## hafnia (HfO2) (No. 29), Ti-on-Hf substitution next to a Sc-on-Hf substitution
PBE0 results
remark: the host may rearrange around Sc_Hf–Ti_Hf(+2); the host may rearrange around Sc_Hf(+1)
association energy for Sc(Hf)⁺¹ + Ti(Hf)⁺¹ -> (Sc(Hf)–Ti(Hf))⁺² (energy released on pairing): 0.08 eV